{"formula": "monoclinic HfO2", "sg": "P21/c", "case": "Zr on Hf's site next to a vacancy of O, charge +1, spin 1/2, on the O site with 3 Hf at a mean 2.08 Å, about C1 symmetry, nucleus: O with 3 Hf at 2.04 to 2.17 Å, 3.73 Å from the atom with the most spin", "xc": "r2SCAN on HSE06 geometries", "quadrupole coupling eQVzz/h of ¹⁷O [MHz]": 1.03, "net spin on the atom (in its Voronoi cell) [electrons]": 0.035}
{"formula": "monoclinic zirconia", "sg": "P2₁/c, No. 14", "case": "defect pair of an Y-for-Zr substitution and an Y-for-Zr substitution, charge -1, spin 1/2, about C1 symmetry, nucleus: O with 2 Zr at 2.00 to 2.10 Å and 1 Y at 2.18 Å, 2.86 Å from the atom with the most spin", "xc": "r2SCAN on HSE06 geometries", "remark": "this charge is never the stable one", "quadrupole coupling eQVzz/h of ¹⁷O [MHz]": 1.39, "net spin on the atom (in its Voronoi cell) [electrons]": 0.032}
{"formula": "alpha-quartz silica", "case": "defect pair of Cu in an interstitial position and a S-for-O substitution, charge 0, spin 1/2, about C1 symmetry, nucleus: O with 2 Si at 1.62 Å, 3.21 Å from the atom with the most spin", "xc": "r2SCAN on HSE06 geometries", "remark": "this charge is never the stable one", "quadrupole coupling eQVzz/h of ¹⁷O [MHz]": -4.90, "net spin on the atom (in its Voronoi cell) [electrons]": 0.013}
{"formula": "rutile GeO2", "sg": "P42/mnm", "case": "vacancy of O next to a vacancy of O, charge +1, spin 1/2, about C2h symmetry, nucleus: O with 3 Ge at 1.87 to 1.92 Å, 4.45 Å from the atom with the most spin, mean of 2 alike", "xc": "r2SCAN on HSE06 geometries", "quadrupole coupling eQVzz/h of ¹⁷O [MHz]": 7.80, "net spin on the atom (in its Voronoi cell) [electrons]": 0.003}
{"formula": "cubic indium oxide", "case": "defect pair of a Zn-for-In substitution and a F-for-O substitution, charge +1, spin 1/2, on the In site with 6 O at a mean 2.19 Å, about C1 symmetry, nucleus: O with 1 Zn at 2.06 Å and 3 In at 2.22 to 2.38 Å, with the most spin", "xc": "r2SCAN on HSE06 geometries", "quadrupole coupling eQVzz/h of ¹⁷O [MHz]": -6.85, "net spin on the atom (in its Voronoi cell) [electrons]": 0.372}
{"formula": "α-alumina", "case": "defect pair of a Zn-for-Al substitution and a C-for-Al substitution, charge +3, spin 3/2, about C3 symmetry, nucleus: O with 4 Al at 1.87 to 2.00 Å, 2.28 Å from the atom with the most spin, mean of 3 alike", "xc": "r2SCAN on HSE06 geometries", "remark": "a state with opposed spins is lower; the ground state is unsure", "quadrupole coupling eQVzz/h of ¹⁷O [MHz]": 3.22, "net spin on the atom (in its Voronoi cell) [electrons]": 0.168}
{"formula": "ordered Hf₀.₅Zr₀.₅O₂", "sg": "Pc, No. 7", "case": "defect pair of a W-for-Hf substitution and a C-for-O substitution, polar orthorhombic phase, Hf and Zr in alternate (001) planes, charge +1, spin 1/2, on the O site with 2 Hf and 1 Zr at a mean 2.11 Å, about C1 symmetry, nucleus: O with 1 W at 2.07 Å, 1 Hf at 2.08 Å and 1 Zr at 2.22 Å, 2.6 Å from the atom with the most spin", "xc": "r2SCAN on HSE06 geometries", "remark": "this charge is never the stable one", "quadrupole coupling eQVzz/h of ¹⁷O [MHz]": -2.82, "net spin on the atom (in its Voronoi cell) [electrons]": 0.073}
{"formula": "tetragonal strontium titanate", "case": "Os-for-Ti substitution, charge +3, spin 1/2, about C1 symmetry, nucleus: O with 1 Os at 1.82 Å, 1 Ti at 2.22 Å and 2 Sr at 2.77 to 2.82 Å, 1.82 Å from the atom with the most spin", "xc": "r2SCAN on HSE06 geometries", "remark": "some of the distortion may be the host's own", "quadrupole coupling eQVzz/h of ¹⁷O [MHz]": -1.09, "net spin on the atom (in its Voronoi cell) [electrons]": -0.022}
{"formula": "cubic yttrium oxide", "case": "defect pair of an O vacancy defect and a Ca-for-Y substitution, charge 0, spin 1/2, on the Y site with 6 O at a mean 2.28 Å, about C1 symmetry, nucleus: O with 4 Y at 2.26 to 2.33 Å, 2.3 Å from the atom with the most spin", "xc": "r2SCAN on HSE06 geometries", "quadrupole coupling eQVzz/h of ¹⁷O [MHz]": -1.07, "net spin on the atom (in its Voronoi cell) [electrons]": 0.034}
{"formula": "HfSiO4", "sg": "I41/amd", "case": "Si on Hf's site next to a vacancy of Hf, charge -1, spin 1/2, about C1 symmetry, nucleus: O with 1 Si at 1.70 Å and 1 Hf at 2.36 Å, with the most spin", "xc": "r2SCAN on HSE06 geometries", "quadrupole coupling eQVzz/h of ¹⁷O [MHz]": -12.9, "net spin on the atom (in its Voronoi cell) [electrons]": 0.785}
{"formula": "IGZO (InGaZnO₄)", "sg": "P2/m, No. 10", "case": "Rh-for-Ga substitution, Ga and Zn ordered in rows, charge 0, spin 1, about Cs symmetry, nucleus: O with 1 Rh at 2.01 Å and 3 In at 2.21 to 2.24 Å, 2.01 Å from the atom with the most spin", "xc": "r2SCAN on HSE06 geometries", "quadrupole coupling eQVzz/h of ¹⁷O [MHz]": -3.26, "net spin on the atom (in its Voronoi cell) [electrons]": 0.009}
{"formula": "zirconium silicate (ZrSiO₄)", "sg": "I4₁/amd, No. 141", "case": "silicon–oxygen divacancy, charge -1, spin 1/2, about C1 symmetry, nucleus: O with 2 Zr at 2.07 to 2.15 Å and 1 O at 2.23 Å, with the most spin", "xc": "r2SCAN on HSE06 geometries", "remark": "this charge is never the stable one", "quadrupole coupling eQVzz/h of ¹⁷O [MHz]": -14.2, "net spin on the atom (in its Voronoi cell) [electrons]": 0.846}
{"formula": "rock salt magnesium oxide", "case": "Au-for-Mg substitution, charge 0, spin 1/2, about D4h symmetry, nucleus: O with 5 Mg at 2.04 to 2.15 Å and 1 Au at 2.19 Å, 2.19 Å from the atom with the most spin, mean of 4 alike", "xc": "r2SCAN on HSE06 geometries", "quadrupole coupling eQVzz/h of ¹⁷O [MHz]": -3.81, "net spin on the atom (in its Voronoi cell) [electrons]": 0.119}
{"formula": "hexagonal lanthanum oxide", "sg": "P-3m1, No. 164", "case": "defect pair of a Ge-for-La substitution and a Ge-for-La substitution, charge +1, spin 1/2, about C1 symmetry, nucleus: O with 1 Ge at 1.80 Å and 3 La at 2.52 to 2.72 Å, 1.8 Å from the atom with the most spin, mean of 2 alike", "xc": "r2SCAN on HSE06 geometries", "remark": "this charge is never the stable one", "quadrupole coupling eQVzz/h of ¹⁷O [MHz]": -5.00, "net spin on the atom (in its Voronoi cell) [electrons]": 0.097}
{"formula": "monoclinic gallium oxide", "case": "As-for-Ga substitution, charge +1, spin 1/2, on the Ga site with 4 O at a mean 1.84 Å, about Cs symmetry, nucleus: O with 1 As at 1.77 Å and 2 Ga at 1.90 to 2.11 Å, 1.77 Å from the atom with the most spin, mean of 2 alike", "xc": "r2SCAN on HSE06 geometries", "remark": "this charge is never the stable one", "quadrupole coupling eQVzz/h of ¹⁷O [MHz]": 7.79, "net spin on the atom (in its Voronoi cell) [electrons]": 0.052}